Simulation summary

oxygen atom adsorbed on the Al/Ni termination of NiAl(110), O coverage 10.0 atoms/nm² (7 per cell), most weakly bound adatom at its most stable site, the rest staying adsorbed
functional: rev-vdW-DF2
z(O) − z(top atoms of clean surface): 1.14 Å
distance between O and the closest Al atom: 1.76 Å
distance between O and the closest Ni atom: 2.00 Å
d(O–O) to the nearest other atom of the adlayer: 2.88 Å
AIM atomic charge q_O: -1.47 e

monoclinic (P21/c) ZrO2 where Y occupies 6.25% of the cation sites and F occupies 3.12% of the anion sites, fully relaxed, single Zr30Y2O62F2 SQS
functional: DFT-HSE06
remark: not checked against measurements
calculated energy gap (counting any defect levels): 5.41 eV

the gas-phase reaction C6H5NH2 + Si(CH3)(OSiH3)3 → CH4 + Si(OSiH3)3(NHC6H5), second reactant: a molecular model of a methyl; surface modeled: a low-k organosilicate
functional: r2SCAN-D4//ωB97X-D3(BJ)
remark: not checked against measurements
ΔH‡(298 K) relative to separated reactants on the singlet surface: 191.0 kJ mol⁻¹

Al in place of one Zr atom 1.1 Å below the Si-terminated ZrSi2(021) surface, axes c < a < b
functional: BEEF-vdW on rescaled rev-vdW-DF2 geometries
remark: the same calculation in rev-vdW-DF2 missed its lab check on pure metals
substitution energy of Al for Zr relative to bulk Al and bulk Zr: 2.68 eV